## bare Mo(110), reaction MoO2Br2 → MoO2Br* + Br* at a full inhibitor layer of acetic acid (bound by AcOH → C2H3O* + O* + ½ H2; 3.9 per nm²), less one molecule per cell,, 1.54 nm² cell
r2SCAN+rVV10 results
remark: an unconfirmed saddle
Bader charge of the reacting Br atom at the transition state: -0.53 e